Calculated properties

crystal	case	theory	remark	quadrupole coupling C_Q of ⁷¹Ga [MHz]
low-density amorphous structure of InGaZnO4 at 5.24 grams per cubic centimetre	Ga atom (bonded to 4 O; 3.77 Å from the defect) at an O vacancy holding one H (charge -1; as H on metal; the missing O was bonded to 1 In, 1 Ga and 1 Zn; nearest metals Ga at 1.8 Å, Zn at 2.1 Å, In at 2.3 Å, Zn at 2.9 Å and Zn at 3.2 Å)	LAK on r2SCAN geometries	such values missed their lab check; a learned potential made the glass; it may ionize in a larger cell; metals trap two of the electrons, and in HSE06 such forms are almost never as stable as charge +1	15.2